First-principles data

Calculations on Hg1 Ni2 Se3 [#164] with DFT-r2SCAN yield a density of 8.03 g/cm³, an energy above competing phases of -21 meV/atom, a cohesive energy of 3.23 eV/atom and a states at Fermi level of 0.20 per eV per atom.
With r2SCAN+rVV10, we obtain for I4/mmm SrGa4(101) on P63/mmc Ta2AlC(0001) a work of separation of 3.56 J/m², a shortest distance across of 2.59 Å and a contact potential of -0.852 eV.